First-principles data

RuAl(110) (clean surface), surface Al atom (bonded to 6 Ru and 3 Al, and to C and 2 Co of the adsorbate; level with the adsorbate-free surface's top heavy atom) beside intact adsorbed dicobalt hexacarbonyl tert-butylacetylene, adsorbed at an areal density of 1.00/nm² | r2SCAN+rVV10 (remark: partly dissociated, with a bond stretched by over 18%; at best metastable, as a reacted form is lower) | shortest Al-Ru bond distance: 2.53 Å | longest Al–Ru bond: 2.68 Å | smallest bond length d(Al–Al): 2.93 Å | length of the longest aluminum–aluminum bond: 3.01 Å | d(Al–C_ads): 2.17 Å | shortest Al–Co bond length to the adsorbate: 2.56 Å